Computed values

CdZn3Te4 (space group P-43m) | GGA-PBEsol | ΔE$_{f}$: -0.4 eV per atom